Calculated properties

Calculations on the neutral C vacancy (next to 3 Ta and 3 W) in WTa₃C₂ [P3m1] (vs. pure elements, 24 atoms/cell) with PBEsol yield a ΔEf of 2.66 eV. Calculations on the neutral Ge vacancy (site 1 of 4) in ordered Si₀.₅Ge₀.₅ [R3m] (32-atom cell, Ge-rich growth conditions) with MS2 (remark: doubtful: it includes the strain energy of another functional's geometry) yield a ΔEf of 3.84 eV. With SevenNet-0 (machine-learned potential), we obtain for a neutral Ga-on-La antisite defect in lanthanum gallium oxide (LaGaO₃) [Imma] (vs. pure elements, 30 atoms/cell) a ΔEf of 5.96 eV. With SevenNet-l3i5 (machine-learned potential), we obtain for a neutral Se vacancy in Li2Se [Immm] (under +0.5% of biaxial strain in the (110) plane, 24-atom cell, Li-rich) a ΔEf of 0.50 eV. With PET-OMat-S (machine-learned potential), we obtain for the neutral N vacancy (site 6 of 6) in Al₂GaN₃ [Cm] (vs. pure elements, 24 atoms/cell) a ΔEf of 4.22 eV. With rVV10, we obtain for a neutral Te-on-Ge antisite defect in Ge₂As₂Te₅ [P3̄m1] (vs. pure elements, 36 atoms/cell) a ΔEf of 1.05 eV. Calculations on a neutral native N interstitial in gallium mononitride (GaN) [P6₃mc] (in-plane strain: +3.6% biaxial, plane: (0001), cell size: 36 atoms, μ_N at the N-rich limit) with LDA (remark: doubtful: it includes the strain energy of another functional's geometry) yield a ΔEf of 2.66 eV. Calculations on a neutral W-on-Mo antisite defect in MoWS₂Se₂ [P3m1] (vs. pure elements, 24 atoms/cell) with PBE+D3(BJ) yield a ΔEf of 0.26 eV. Calculations on the neutral Te vacancy in rock-salt magnesium telluride (54-atom cell, Te-rich growth conditions) with r2SCAN+D3(BJ)-ATM yield a ΔEf of 3.51 eV. Calculations on a neutral interstitial H atom in SnTaS₄ [P3̄m1] (vs. pure elements, 24 atoms/cell) with r2SCAN+D3(BJ) yield a ΔEf of 0.84 eV. With PBEsol, we obtain for a neutral In-on-Te antisite (site 2 of 2) in In4Te3 [R-3m] (28-atom cell, Te-rich) a ΔEf of 1.32 eV. With PET-OMat-S (machine-learned potential), we obtain for the neutral Si vacancy (next to 2 Ge and 2 Si) in ordered Ge₀.₇Si₀.₃ [Imm2] (30-atom cell, Si-rich growth conditions) a ΔEf of 2.85 eV. Calculations on a neutral C vacancy in TaNbCN [R3m] (28-atom cell, from the pure elements) with MACE-MPA-0 (machine-learned potential) yield a ΔEf of 0.68 eV. Calculations on a neutral Ga-on-Ti antisite defect in Ga₃Ti [Pm3̄m] (32-atom cell, Ga-rich growth conditions) with PBEsol (remark: doubtful) yield a ΔEf of 0.46 eV. Calculations on a neutral Mg vacancy (12-fold site) in CaMg2 [P63/mmc] (36-atom cell, Mg-rich) with PET-OMat-S (machine-learned potential) yield a ΔEf of 0.83 eV. Calculations on the neutral Si vacancy (site 6 of 8) in GeSi₈C₃ [P3m1] (vs. pure elements, 36 atoms/cell) with PBEsol (remark: doubtful) yield a ΔEf of -1.49 eV. Calculations on a neutral As-on-Ge antisite defect (next to 6 Ge) in Ge₅As₃ [Pm3̄m] (32-atom cell, Ge-rich growth conditions) with TPSS (remark: doubtful: it includes the strain energy of another functional's geometry) yield a ΔEf of -0.59 eV. With PBE, we obtain for a neutral interstitial H atom in willemite-II trisilicon tetranitride (28-atom cell, N-rich growth conditions) (remark: doubtful: it includes the strain energy of another functional's geometry) a ΔEf of 3.43 eV. With PBE, we obtain for a neutral Al-on-Si antisite defect in SiAl₂ [P3̄m1] (27-atom cell, Al-rich growth conditions) a ΔEf of -0.11 eV. Calculations on the neutral As vacancy (site 2 of 3) in ordered GaAs₀.₆Sb₀.₄ [Cm] (vs. pure elements, 30 atoms/cell) with PBEsol (remark: doubtful) yield a ΔEf of 2.81 eV. Calculations on a neutral In-on-Ga antisite in In3GaPAs3 [Pmm2] (32-atom cell, from the pure elements) with PBEsol yield a ΔEf of 0.23 eV. Calculations on a neutral As-on-Co antisite defect in Co₂CaAs₂ [I4/mmm] (vs. pure elements, 25 atoms/cell) with SevenNet-0 (machine-learned potential) yield a ΔEf of 1.25 eV. With PBE, we obtain for a neutral interstitial Li atom in ordered Sn₀.₇₅Si₀.₂₅O₂ [Cmmm] (vs. pure elements, 24 atoms/cell) (remark: doubtful: it includes the strain energy of another functional's geometry) a ΔEf of -0.50 eV. Calculations on the neutral Sb vacancy (site 3 of 3) in BiSb₃Te₆ [Cm] (vs. pure elements, 30 atoms/cell) with PBE+D3(BJ) yield a ΔEf of 0.98 eV.